{"compound": "NaSbSeTe(11-20)", "space_group": "R3m", "system": "10.6 Å film", "method": "DFT (PBEsol)", "surface formation energy [J/m²]": 0.44}
{"compound": "CsRbNaScF₆", "space_group": "F-43m", "method": "DFT (PBEsol)", "static relative permittivity": 8.9}